Calculated properties

Ni2Sc2O7 in Fd-3m, Ni vacancy | r2SCAN with HSE06 band edges | unpaired electron number in the q = +4 state 2